First-principles data

transition-state theory on rev-vdW-DF2//r2SCAN+rVV10 run on amorphous SiO2 with 4.1 OH per nm², reaction O-H* + HfCp(NMe2)3 → O-Hf(C5H5)(NMe2)2* + HNMe2 (HfCp(NMe2)3 = (cyclopentadienyl)tris(dimethylamido)hafnium) at a full inhibitor layer of bis(dimethylamino)dimethylsilane (bound by SiMe2(NMe2)2 + H* → SiC4H12N* + C2H7N; 2.1 per nm²), 1.45 nm² cell, gas at 10 Pa (remark: not checked against measurements; an unconfirmed saddle; includes a rearrangement of the surface; one patch of a glass that a learned potential made; the slab has a lower form; with estimated vibrations) finished: log10 of the net rate per site in s⁻¹, ignoring competing reactions (150 °C) = -7.9, log10 of the net rate per site in s⁻¹, ignoring competing reactions (250 °C) = -7.4, log10 of the net rate per site in s⁻¹, ignoring competing reactions (350 °C) = -7.1
DD-PBE0 run on single F-for-O substitution in an amorphous oxide with cation composition In:Ga:Zn = 2:3:1, host O site with Ga/Zn/Zn/In neighbours originally at 1.91/1.95/1.98/2.20 Å (remark: a learned potential made the glass; not checked against measurements; one site in one model; the ion has left its site, so it's more like an interstitial near a neutral vacancy; a lower form of another sort isn't counted) finished: transition level below conduction band (+1/-1) = 0.22 eV
transition-state theory on r2SCAN+rVV10 run on OH-terminated amorphous Al2O3 (7.2 OH nm⁻²), reaction O-[C3H9Si]* + MoCp2H2 → O-MoH(C5H5)2* + [C3H9Si]H (MoCp2H2 = bis(cyclopentadienyl)dihydridomolybdenum) at a full inhibitor layer of (dimethylamino)trimethylsilane (bound by SiMe3(NMe2) + H* → SiC3H9* + C2H7N; 2.7 per nm²), in-plane cell area 1.11 nm², pressure of the gas 10 Pa (remark: not checked against measurements; from a constrained structure, not a true saddle; one patch of a glass that a learned potential made; the slab has a lower form; with estimated vibrations) finished: Arrhenius activation energy of the reaction from the adsorbed state (250 °C) = 3.39 eV, log10 of the prefactor of the reaction from the adsorbed state in s⁻¹ (250 °C) = 12.3, log10 of the rate constant of the reaction from the adsorbed state in s⁻¹ (250 °C) = -20.3, log10 of the reverse rate constant in s⁻¹ (250 °C) = -3.5, log10 of the reaction probability per collision (250 °C) = -32.3
DLPNO-CCSD(T)/CBS//B3LYP-D4 plus ωB97M-V/SMD solvation with no outer waters and a literature proton hydration energy run on [Cd(H2O)7]²⁺ = [Cd(OH)(H2O)5]⁺ + H2O + H⁺ (aqueous) (remark: the same calculation in ωB97M-V/SMD missed its lab check; the method's mean absolute error on like measurements is 4.4 log units) finished: pKa at 25 °C = 8.3
RPBE on rescaled r2SCAN geometries run on titanium aluminide [P4/mmm], freestanding 0.92 nm (111) film, 4 atomic monolayers, 300 K, J ∥ [1-10], 4-atom cell indexing (remark: not checked against measurements; functionals differ widely on its moments) finished: ballistic conductance per width = 6.44 G₀/nm, ballistic conductance per cross-sectional area = 0.533 ×10¹⁵ S/m², ratio to the bulk's ballistic conductance per area = 0.633, ratio to the bulk's conductivity (at the same constant relaxation time) = 0.411, share of the ballistic conductance in the majority spin channel = 44 %
a mean-field microkinetic model on RPBE//rev-vdW-DF2 (worse than guessing on published processes) run on Mo growth on Mo(110) by thermal ALD with (EtCp)2MoH2 as the precursor followed by HCOOH as the co-reactant, doses: 10 Pa for 2 s then 100 Pa for 10 s, with 5 s purges (remark: this model missed its lab check; the precursor already loosens a ligand as it lands; the model has no sink for the precursor's carbon, so any that stays limits growth; saturation is unsure, as dense layers rebuild the surface; self-limited growth; the precursor alone deposits more if its residues can form a compound; the cycles swing, perhaps falsely, and their mean is taken) finished: net Mo growth per cycle (300 °C) = 0.30 atoms/nm²
PBEsol run on CaF2-type cobalt disilicide, Mo_Co (remark: not checked against measurements) finished: relaxation volume = 9.7 Å³, slope of the formation energy with tensile biaxial strain in the (001) plane (minimum over orientations) = -284 meV/%, slope of the formation energy with tensile biaxial strain in the (001) plane (maximum over orientations) = 5 meV/%, slope of the formation energy with tensile strain under uniaxial stress along [100] (minimum over orientations) = -88 meV/%, slope of the formation energy with tensile strain under uniaxial stress along [100] (maximum over orientations) = 91 meV/%
RPBE//rev-vdW-DF2 run on reaction Ru(cyclo[CCHCHCHCHCH])* → Ru* + cyclo[CCHCHCHCHCH]* on Ru/Si-terminated CsCl-type RuSi(110) finished: activation barrier from the adsorbed reactant = 1.40 eV
r2SCAN-D4/SMD//B3LYP-D4 run on the aqueous oxidation of the Ge-H bond of GeH(GeH3)2-H (a cluster model of germanium) by H2O2 with F⁻, 3 further explicit waters, etchant at 1 mol/L, its parts already together, one-step oxidation (remark: this method missed its lab check) finished: Gibbs energy of the reactant complex relative to the separated reactants (25 °C) = 21.2 kJ/mol, Gibbs energy of the transition state relative to the separated reactants (Ge-O forms, H-O forms, Ge-H breaks, O-O breaks and H transfer, 25 °C) = 91.7 kJ/mol, Gibbs energy of the product complex relative to the separated reactants (25 °C) = -332.5 kJ/mol
ωB97M-V//PBE0-D3(BJ) run on the gas-phase reaction TaEt5 + NH3 → TaEt4(NH2) + C2H6 (remark: not checked against measurements) finished: reaction enthalpy at 298 K = -109.7 kJ/mol, Gibbs energy of reaction at 298 K and 1 bar = -118 kJ/mol, Gibbs energy of reaction at 500 K and 1 bar = -121 kJ/mol, Gibbs energy of reaction at 700 K and 1 bar = -124 kJ/mol
r2SCAN run on interstitial O2 in a-In2O3, void-adjacent site where it sits as triplet O2 in charge state 0, one O not bonded to any metal, the other bonded to In at 2.54 Å (remark: a learned potential made the glass; not checked against measurements, and a related check on crystals missed; one site in one model) finished: transition level below conduction band (0/-1) = 0.22 eV
HSE06 on r2SCAN geometries run on amorphous In-Ga oxide (In:Ga = 3:1), O atom (neighbours In at 2.04 Å (which has 4 O), In at 2.12 Å (5 O), In at 2.22 Å (6 O); 2.57 Å from the defect) at an O vacancy (charge +1; the missing O was bonded to 3 In and 1 Ga; nearest metals Ga at 1.9 Å, In at 2.1 Å, In at 2.4 Å, In at 2.5 Å and In at 3.7 Å) (remark: not checked against measurements; a learned potential made the glass; this form is never the stable one in HSE06) finished: isotropic ¹⁷O hyperfine coupling = -53.8 MHz, principal ¹⁷O hyperfine value (smallest in size) = -40.9 MHz, principal ¹⁷O hyperfine value (middle in size) = -41.3 MHz, principal ¹⁷O hyperfine value (largest in size) = -79.1 MHz
RPBE//rev-vdW-DF2 run on elementary step CCHCH(C)O* + * → CCHCHC* + O* on Ir(211) (remark: not checked against measurements) finished: reaction energy (each species adsorbed separately) = -1.36 eV
r2SCAN run on copper [Fm-3m], Mg_Cu + C_i defect complex, 108-site supercell, pair separation 2.12 Å, 4 common host neighbors, C coordinated by 5 Cu finished: change in the relaxation volume on pairing = 0.5 Å³, largest displacement of a host atom = 0.25 Å, Bader charge of Mg = 1.55 e, shortest Mg-Cu distance = 2.52 Å, displacement of Mg off the lattice site = 0.15 Å, Bader charge of C = -1.09 e
RPBE//rev-vdW-DF2 run on MoO2(NH3)Br* → MoO2(HBr)(NH2)* on the Mo/N-terminated β-Mo2N(001) surface (remark: this method puts whole depositions too far uphill) finished: reaction energy (each species adsorbed separately) = 1.45 eV
r2SCAN run on low-density amorphous InGaZnO4 (5.24 g/cm³), O atom (bonded to 4 Zn; 3.15 Å from the defect) at interstitial H (charge -1; as H on metal; nearest metals In at 1.8 Å, Zn at 2.7 Å, Zn at 2.7 Å, Ga at 2.9 Å and Ga at 3.3 Å) (remark: not checked against measurements; a learned potential made the glass; usually not the lowest form at this charge; without the cell's charged background, about 0.2 eV higher per unit of positive charge; with the core hole its sign may differ) finished: initial-state O 1s binding-energy shift (relative to its element's mean in the defect-free film) = 0.18 eV, initial-state O 1s binding-energy shift (relative to the same atom without the defect) = -0.12 eV
r2SCAN ΔSCF on r2SCAN+rVV10 geometries run on TiN(100) (clean surface), Si atom (bonded to 3 H and Si) of intact adsorbed Si2H6, θ = 0.86 nm⁻² (remark: its lab check passed, but had no case like this) finished: core-level Si 2p3/2 binding energy (from the Fermi level, calibrated to one measured line) = 101.16 eV
transition-state theory on ωB97M-V//r2SCAN+rVV10 run on Si-H/NH-terminated β-Si3N4(0001) (6.0 and 6.0 nm⁻², respectively), Mo(CO)6 adsorbed, in-plane cell area 1.50 nm², pressure of the gas 10 Pa (remark: not checked against measurements) finished: log10 of the equilibrium fractional coverage by the intact molecule, ignoring reactions (250 °C) = -8.3
PBEsol on rescaled r2SCAN geometries run on osmium [P63/mmc], H_i migration (remark: the same calculation in r2SCAN missed its lab check on activation energies) finished: migration barrier for diffusion along [001] (without zero-point energy) = 0.50 eV, migration barrier for diffusion along [001] (with zero-point energy from r2SCAN) = 0.58 eV
ωB97M-V//ωB97X-D3(BJ) run on gas-phase dissociation C2F5CN⁻ (much stretched) → CF2CF2CN⁻ + F, parent molecule: pentafluoropropionitrile (remark: not checked against measurements) finished: dissociation energy at 0 K = 3.40 eV
rev-vdW-DF2//r2SCAN+rVV10 run on Ru(0001) surface covered by disordered RuO2 with 3.8 OH/nm² (Ru native-oxide model), reaction [C2H3O2]* + MoCl5 → Cl* + [C2H3O2]MoCl4* at a full inhibitor layer of acetic acid (bound by AcOH + OH* → C2H3O2* + H2O; 3.8 per nm²), less one molecule per cell,, 1.57 nm² surface unit cell (remark: not checked against measurements; its electronic state is in doubt; one patch of a glass that a learned potential made; other bonds change too; the reference layer relaxed to a lower form) finished: reaction energy (from the separated reactants to the adsorbed products) = -1.95 eV
optB88-vdW//r2SCAN+rVV10 run on OH-terminated amorphous HfO2 (6.7 OH nm⁻²), reaction [C6H6N]* + Hf(MeCp)2Me2 → Me* + [C6H6N]Hf(MeCp)2Me (Hf(MeCp)2Me2 = dimethylbis(methylcyclopentadienyl)hafnium) at a full inhibitor layer of aniline (bound by aniline + OH* → C6H6N* + H2O; 4.2 per nm²), 1.19 nm² surface unit cell (remark: not checked against measurements; one patch of a glass that a learned potential made) finished: reaction energy (from the separated reactants to the adsorbed products) = -0.96 eV, reaction energy (from the separated reactants to the separated products) = 0.52 eV
ωB97M-V without VV10//ωB97X-D3(BJ) run on gaseous GaCl(NMe2), name: chloro(dimethylamido)gallium (remark: not checked against measurements) finished: mean static electronic polarizability = 12.3 Å³
scalar-relativistic MP2 run on isolated F⁰–Na⁰ atom pair, lowest electronic state found, relative to the separated-atom limit (remark: not checked against measurements) finished: interaction energy (0.1 Å apart) = 7567.7 eV, interaction energy (0.15 Å apart) = 3916.3 eV, interaction energy (0.2 Å apart) = 2367.7 eV, interaction energy (0.25 Å apart) = 1549.9 eV, interaction energy (0.3 Å apart) = 1047.6 eV, interaction energy (0.35 Å apart) = 721.8 eV
optB88-vdW//rev-vdW-DF2 run on the reaction SiCl3CH2CHCH2* → SiCl2CH2CHCH2* + Cl* on Ni-terminated δ-Ni2Si(100) (axes b < a < c) (remark: the same calculation in rev-vdW-DF2 missed its lab check) finished: activation barrier from the adsorbed reactant = 0.39 eV, energy of the transition state relative to the gas-phase reactant = -1.37 eV
PBEsol run on SrBi3 [Pm-3m], crystal structure from r2SCAN (remark: without dispersion, so weakly bound layers or chains may lie too far apart) finished: mean Fermi velocity = 10.8 ×10⁵ m/s
PBE0-D3(BJ) on r2SCAN+rVV10 geometries run on hydrogenated amorphous silicon carbonitride (SiCN:H) with 21% H (modelled as Si46N32C26H28), reaction Si-H + HF → Si-F + H2 of one molecule with one Si-H bond, at one 1.49 Å bond picked as typical, with the attacked Si bonded to H at 1.49, N at 1.87, C at 1.88 and C at 1.98 Å, and the leaving H to 1 Si (remark: the same calculation in r2SCAN+rVV10 missed its lab check on reaction energies; the glass is a bond-switching model; this glass's gap and easiest reactions may be those of defects) finished: reaction energy (from the free gas and the empty glass, with the by-product removed to the gas, negative if favourable) = -1.32 eV
RPBE + a wind-force scattering model run on pentatungsten trisilicide [I4/mcm], migration of a lattice Si atom into a neighboring V_Si site, 3.79 Å hop from Si 4a to Si 8h, jump vector (0.33, -0.17, -0.25) in fractional coordinates (remark: the same calculation in r2SCAN missed its lab check; its sign is often wrong in transition metals) finished: electron-wind coefficient K, the wind's effective charge times the resistivity (negative if pushed along the electron flow) (current along the jump) = 97 μΩ cm
PBEsol + Boltzmann transport with a constant mean free path run on cobalt diarsenide [Pnnm], geometry optimized at the r²SCAN level, axis convention c < a < b (remark: the same calculation in r2SCAN missed its lab check; so anisotropic that a polycrystal's value can lie far from the mean) finished: apparent carrier density from the size of the mean Hall coefficient at 295 K = 82.8 ×10²² cm⁻³, Hall mobility at 295 K per nm of mean free path = 0.0336 cm²/(V s)
transition-state theory on r2SCAN+rVV10 run on clean Si(001)-2×1, strained by −3.0% in its plane, reaction Sn (second layer) + Si (top layer) → Sn (top layer) + Si (second layer) (direct exchange between the top two layers; the two bonded atoms swap places directly, with no adatom or vacancy to help), 2.22 nm² cell (remark: not checked against measurements) finished: log10 of the rate constant of crossing the barrier in s⁻¹ (400 °C) = 6.3, log10 of the rate constant of crossing the barrier in s⁻¹ (600 °C) = 7.9, log10 of the rate constant of crossing the barrier in s⁻¹ (800 °C) = 8.9, log10 of the rate constant of crossing the barrier in s⁻¹ (1000 °C) = 9.5
RPBE on rescaled r2SCAN geometries run on tungsten carbide [P-6m2], freestanding 0.71 nm (0001) film, 5-atomic-layer slab, W termination on both surfaces, 300 K, current ∥ [11-20] (remark: not checked against measurements) finished: ballistic conductance per width = 5.22 G₀/nm, ballistic conductance per cross-sectional area = 0.566 ×10¹⁵ S/m², ratio to the bulk's ballistic conductance per area = 2.06, ratio to the bulk's conductivity (at the same constant relaxation time) = 1.92
DD-PBE0 + transition-state theory with r2SCAN prefactors run on oxygen vacancy (V_O) in amorphous indium gallium zinc oxide with In:Ga:Zn = 1:1:2, sample-averaged (remark: a learned potential made the glass; not checked against measurements) finished: log10 of the defect's diffusivity in cm²/s (at 100 °C, Fermi level at the conduction band minimum, with trapping at charge 0) = -28.1, log10 of the defect's diffusivity in cm²/s (at 200 °C, Fermi level at the conduction band minimum, with trapping at charge 0) = -22.2, log10 of the defect's diffusivity in cm²/s (at 300 °C, Fermi level at the conduction band minimum, with trapping at charge 0) = -18.3, log10 of the defect's diffusivity in cm²/s (at 400 °C, Fermi level at the conduction band minimum, with trapping at charge 0) = -15.6